Crystal; Space group; System; Theory; Remark; log₁₀ of the thermal-equilibrium defect concentration per lattice site at 400 °C at exact stoichiometry; log10 of the equilibrium defect concentration per lattice site at 400 °C with 0.2 at.% excess Al; log10 of the equilibrium defect concentration per lattice site at 400 °C with 0.2 at.% excess Mo
Al8Mo3; C2/m, no. 12; Mo_Al–Al_i defect pair, minimum-energy arrangement from the configurations searched, β (deg) = 101; PBEsol + dilute-defect thermodynamics with r2SCAN vibrations; not checked against measurements; -36.2; -43.3; -29.5